[HSE06+SOC] La3CuSiS7 (space group P6_3), CB electrons: highest power factor over relaxation time (300 K) = 6.8 ×10¹⁰ W/(m K² s), highest power factor over relaxation time (600 K) = 13 ×10¹⁰ W/(m K² s), highest power factor over relaxation time (900 K) = 17 ×10¹⁰ W/(m K² s)
[r²SCAN+rVV10] hafnium trisulphide (HfS3) (space group P2_1/m): rms displacement along one axis at 0 K (Hf) = 0.031 Å, rms displacement along one axis at 0 K (S) = 0.051 Å
[r²SCAN+rVV10] In4SnSe8 (space group R3m) (remark: without LO-TO splitting): top optical phonon = 220 cm⁻¹
[DFT (r2SCAN)] Ba2HfO4 (space group I4/mmm), at T = 300 K: frequency below which heat is carried in 100 nm grains (50%) = 97 cm-1, frequency below which heat is carried in 100 nm grains (90%) = 327 cm-1
[r²SCAN+rVV10] SrZnSb (space group C2/m): mean on site force constant (Sr) = 68 N/m, mean on site force constant (Zn) = 64 N/m, mean on site force constant (Sb) = 90 N/m
[HSE06+SOC] weberite-type Ag2Te2O7, positive charge carriers (holes) (remark: The holes are so heavy that they may hop rather than move in bands, which the calculation assumes): Seebeck coefficient at 300 K (doping 1e+18 per cm³) = 742 μV/K, Seebeck coefficient at 300 K (doping 1e+19 per cm³) = 544 μV/K, Seebeck coefficient at 300 K (doping 1e+20 per cm³) = 346 μV/K, Seebeck coefficient at 300 K (doping 1e+21 per cm³) = 152 μV/K
[DFT (r2SCAN)] V2Fe3Ge2 (space group R3m), at 600 K: frequency below which heat is carried (50%) = 105 cm-1, frequency below which heat is carried (90%) = 253 cm-1
[DFT (r2SCAN)] In7RhGeO8 (space group F-43m): electron Frohlich coupling = 0.622, electron polaron binding = 32 meV, electron polaron mass = 0.20 m_e, hole Frohlich coupling = 3.69, hole polaron binding = 198 meV, hole polaron mass = 19 m_e
[r²SCAN+SOC] Sr2SnS4 (space group Ama2), electrons: Seebeck coefficient at 900 K (doping 1e+18 per cm³) = -634 μV/K, Seebeck coefficient at 900 K (doping 1e+19 per cm³) = -437 μV/K, Seebeck coefficient at 900 K (doping 1e+20 per cm³) = -248 μV/K, Seebeck coefficient at 900 K (doping 1e+21 per cm³) = -99 μV/K
[DFT (r2SCAN)] half-Heusler MgAuSn (space group F-43m): rms displacement along one axis at 0 K (Mg) = 0.061 Å, rms displacement along one axis at 0 K (Au) = 0.035 Å, rms displacement along one axis at 0 K (Sn) = 0.037 Å
[DFT (r2SCAN)] cubic Cu3B7O13Br (remark: without LO-TO splitting): top optical phonon = 1249 cm⁻¹
[r²SCAN+rVV10] CsCd4As3 (space group P4/mmm), at 300 K: lattice thermal conductivity = 1.1 W/(m K), isotopically pure lattice thermal conductivity = 1.1 W/(m K), lattice thermal conductivity in 100 nm grains = 0.88 W/(m K), lattice thermal diffusivity = 0.75 mm²/s, isochoric heat capacity = 1.48 MJ/(m³ K), heat capacity weighted anharmonic linewidth percent of frequency = 5.0
[r²SCAN+rVV10] ZnMnGa4Se8 (space group P-4), at T = 300 K: frequency below which heat is carried (50%) = 38 cm-1, frequency below which heat is carried (90%) = 71 cm-1
[HSE06+SOC] Y3Ag3TeS8 (space group R-3m), CB electrons: Seebeck coefficient at 900 K (doping 1e+18 per cm³) = -651 μV/K, Seebeck coefficient at 900 K (doping 1e+19 per cm³) = -453 μV/K, Seebeck coefficient at 900 K (doping 1e+20 per cm³) = -257 μV/K, Seebeck coefficient at 900 K (doping 1e+21 per cm³) = -73 μV/K
[DFT (r2SCAN)] sodium tetrafluoroaurate(III) (NaAuF4) (space group I4/mcm): rms displacement at 298 K (Na, c) = 0.129 Å, rms displacement at 298 K (Na, perpendicular to c) = 0.133 Å, rms displacement at 298 K (Au, c) = 0.100 Å, rms displacement at 298 K (Au, perpendicular to c) = 0.096 Å, rms displacement at 298 K (F, c) = 0.127 Å, rms displacement at 298 K (F, perpendicular to c) = 0.132 Å
[DFT (r2SCAN)] CaZr(BO3)2 (space group R-3) (remark: without LO-TO splitting): top optical phonon = 1238 cm⁻¹
[HSE06+SOC] GaAl4Sb5 (space group Imm2): undoped Seebeck coefficient (900 K) = -148 μV/K
[r²SCAN+U] Ba3MnSb2O6 (space group P-3m1): net moment = 0.00 μB per atom
[r²SCAN+rVV10] In3AlSb4 (space group I-42m): rms displacement along one axis at 0 K (In) = 0.043 Å, rms displacement along one axis at 0 K (Al) = 0.055 Å, rms displacement along one axis at 0 K (Sb) = 0.040 Å
[r²SCAN+SOC] Al4Sb3As (space group P-43m) (remark: The undoped crystal's own electrons and holes change the coefficient by 10 μV/K or more up to 10¹⁸ per cm³ at 900 K, and the second set's often at heavier doping and lower temperature too. Those values hang on the gap, and on giving electrons and holes the same relaxation time. r2SCAN usually makes a gap too narrow. HSE06 gives these bands a gap of 1.23 eV): undoped Seebeck coefficient (600 K) = -287 μV/K, undoped Seebeck coefficient (900 K) = -182 μV/K
[DFT (r2SCAN)] Ba4La2RuSbO12 (space group C2/m): rms displacement at 298 K (Ba, a) = 0.095 Å, rms displacement at 298 K (Ba, b) = 0.104 Å, rms displacement at 298 K (Ba, c) = 0.096 Å, rms displacement at 298 K (La, a) = 0.070 Å, rms displacement at 298 K (La, b) = 0.070 Å, rms displacement at 298 K (La, c) = 0.069 Å
[DFT (r2SCAN)] Ca2SeS (space group R-3m): energy above hull = 7 meV/atom, cohesive energy = 4.80 eV/atom, density = 3.23 g/cm³
[DFT (r2SCAN)] BaCeN2 (space group P6_3/mmc): highest phonon frequency = 493 cm-1, mean phonon frequency = 204 cm-1, Debye temperature of the mean phonon frequency = 392 K, widest phonon gap = 0 cm-1, zero point energy = 38.0 meV/atom, isochoric specific heat at 298 K = 0.296 J/(g K)
[HSE06+SOC] Ag2TeF6 (space group P42/mnm), electrons: Seebeck coefficient at 900 K (doping 1e+18 per cm³) = -779 μV/K, Seebeck coefficient at 900 K (doping 1e+19 per cm³) = -581 μV/K, Seebeck coefficient at 900 K (doping 1e+20 per cm³) = -382 μV/K, Seebeck coefficient at 900 K (doping 1e+21 per cm³) = -183 μV/K
[DFT (r2SCAN)] BaBe(PO4)F (space group Cc), at 300 K: lattice thermal conductivity within one 100 nm grain (a) = 1.5 W/(m K), lattice thermal conductivity within one 100 nm grain (b) = 1.4 W/(m K), lattice thermal conductivity within one 100 nm grain (c) = 2.2 W/(m K)
[r²SCAN+SOC] Zn2BeO3 (space group Imm2), CB electrons: highest power factor over relaxation time (300 K) = 2.3 ×10¹⁰ W/(m K² s), highest power factor over relaxation time (600 K) = 6.3 ×10¹⁰ W/(m K² s), highest power factor over relaxation time (900 K) = 11 ×10¹⁰ W/(m K² s)
[r²SCAN+rVV10] Cs3Lu2Cl9 (space group R-3c): mean phonon frequency (Cs) = 52 cm-1, mean phonon frequency (Lu) = 108 cm-1, mean phonon frequency (Cl) = 157 cm-1
[r²SCAN and r²SCAN+rVV10] GaPSe2S2 (space group P1) (remark: signs depend on the cell's orientation): electrons' part of the Pockels coefficient (r41) = -3.38 pm/V, electrons' part of the Pockels coefficient (r52) = -3.40 pm/V, electrons' part of the Pockels coefficient (r63) = -3.54 pm/V, electrons' part of the Pockels coefficient (r51) = 2.06 pm/V, electrons' part of the Pockels coefficient (r13) = 2.15 pm/V, electrons' part of the Pockels coefficient (r11) = -1.69 pm/V
[DFT (r2SCAN)] CaMg2As2 (space group P-3m1), at T = 300 K: lattice thermal conductivity within one 100 nm grain (a) = 5.2 W/(m K), lattice thermal conductivity within one 100 nm grain (b) = 5.2 W/(m K), lattice thermal conductivity within one 100 nm grain (c) = 3.9 W/(m K)
[hybrid DFT (HSE06)] SrScS2F (space group P4/mmm): electronic permittivity = 4.86, refractive index = 2.21, birefringence = 0.370, reflectance below the gap = 0.141, electronic polarisability = 13.9 Å³ per formula unit
[DFT (r2SCAN)] MgS (space group F-43m): largest longitudinal e = 0.35 C/m², largest longitudinal d = 5.4 pC/N, largest shear d = 9.4 pC/N, size of hydrostatic d = 0.0 pC/N, largest longitudinal g = 93.4 mV m/N, largest thickness coupling k2 = 2.1 %
[r²SCAN+U and HSE06] BaLaCrO4 (space group I4mm): strongest infrared line = 383 cm-1, strongest infrared line's intensity = 1482 km/mol, total infrared intensity = 6371 km/mol, highest polar longitudinal frequency = 679 cm-1